crystal  symmetry  system  theory  remark  result
La$_{3}$IrO$_{7}$  Cmcm, no. 63  -  GGA-PBEsol  -  density of states within about 0.4 eV of the Fermi energy 0.404 states/eV per atom; shear modulus (VRH average) 59.56 GPa; Young's modulus (Voigt–Reuss–Hill average) 154.4 GPa; largest local magnetic moment (spin contribution) 0.838 μ_B; ν$_{H}$ 0.296; polycrystalline P-wave velocity 5.175 km/s
La$_{8}$PtPd$_{5}$  I$\bar{4}$, no. 82  $\mathrm{Li_{Pd}}$ defect (site 1 of 2), 1 out of 10  GGA-PBEsol  -  density of states within about 0.4 eV of the Fermi energy 1.023 states/eV per atom
CaHf$_{2}$Ni$_{9}$  C2/m, no. 12  $\mathrm{Pt_{Ni}}$ defect (site 2 of 3), 1 out of 27  r²SCAN  -  density of states within about 0.4 eV of the Fermi energy 0.862 states/eV per atom; DOS spin polarization near E$_{F}$ -25.36 %; largest local magnetic moment (spin contribution) 0.317 μ_B
Ti4O5  I4/m  H substituting for O (4-fold site), 1 in 20  HSE  -  density of states within about 0.4 eV of the Fermi energy 0.320 states/eV per atom
Zr$_{5}$Te$_{4}$  I4/m, no. 87  $\mathrm{Ru_{Zr}}$ defect (12-fold site), 1 out of 15  HSE  -  density of states within about 0.4 eV of the Fermi energy 0.466 states/eV per atom
YScIrNi  F-43m  -  r²SCAN+rVV10  -  density of states within about 0.4 eV of the Fermi energy 0.531 states/eV per atom
Pt$_{8}$PdAl$_{2}$  P$\bar{1}$, no. 2  -  HSE  -  density of states within about 0.4 eV of the Fermi energy 0.503 states/eV per atom
IrRh$_{5}$Al$_{8}$  P2/m, no. 10  -  BEEF-vdW  -  density of states within about 0.4 eV of the Fermi energy 0.438 states/eV per atom; ΔH$_{mix}$ relative to Ir$_{3}$Al$_{4}$ (R$\bar{3}$m) and Rh$_{3}$Al$_{4}$ (R$\bar{3}$m) 9.207 meV/atom
MnAu$_{4}$Al$_{2}$  I4/mmm, no. 139  -  GGA-PBEsol  -  density of states within about 0.4 eV of the Fermi energy 0.414 states/eV per atom; largest local magnetic moment (spin contribution) 3.553 μ_B
MgIrNiGa  F-43m  Ca substituting for Mg, 12.5% Ca  r²SCAN  -  density of states within about 0.4 eV of the Fermi energy 0.391 states/eV per atom
Hf4S4SeTe3  P1  Sb substituting for Te (site 3 of 3), 1 in 6  r²SCAN-L  doubtful: the average over energy may be far from the value at the Fermi level itself, and can even change the other way  density of states within about 0.4 eV of the Fermi energy 0.158 states/eV per atom
TaNb$_{4}$Ga$_{3}$  C2/c, no. 15  -  HISS  -  density of states within about 0.4 eV of the Fermi energy 0.434 states/eV per atom